First-principles data

compound; space group; case; functional; bulk modulus [GPa]
CmSe₂; Fm3̄m; -; GGA-PBEsol; 64
YHg₂Al₂; I4/mmm; -; PET-MAD-S 1.6 (machine-learned potential); 90
MgZn₃S₂Se₂; Pmm2; with the lattice vectors of CdZn₃S₂Se₂; r²SCAN; 60
InAlPBi; P3m1; -; GGA-PBEsol; 52
RuNi₅Si₆; Pmm2; -; r²SCAN; 198
Pt₄CuZn₃; I4/mmm; -; GGA-PBEsol; 209
PbHg₄S₃Se₂; C2/m; -; PET-OMAD-S (machine-learned potential); 68
TaNiAgAl; F4̄3m; -; HSE12; 163
Sb₂SSeTe; C2/m; -; r2SCAN+D3(BJ); 32
HfZrTaNbSn₂; Ama2; -; PET-OMAD-S (machine-learned potential); 128
Rb₃NaAg₂Bi₂; Pm; -; GGA-PBEsol; 16
Cr₃Pd; Pm3̄n; -; GGA-PBEsol; 261
SbN3; R3; -; MACE-MPA-0 (machine-learned potential); 81
LaTlS₂; R3̄m; -; GGA-PBEsol; 46
Cs₂NaIrCl₆; Fm3̄m; -; SevenNet-l3i5 (machine-learned potential); 20
NbTi₃P₂; I4mm; -; GGA-PBEsol; 180